Computed values

clean Si(100)-p(2×2) with buckled dimers, F atom (in C4F6, which has no bond to the surface; bonded to C; F-C 1.30 Å; one of 2 alike) of reacted octafluorocyclobutane (split into C4F6 (with no bond to the surface) and 2 × F (on Si)), coverage = 0.85/nm2 by HSE06 ΔSCF on r2SCAN+rVV10 geometries (remark: not checked against measurements; other products may be lower; less sure, as electrons probably drifted into a level that the hole pulls down) => F 1s CLS vs. C-bonded F in gas-phase C₄F₈ -0.80 eV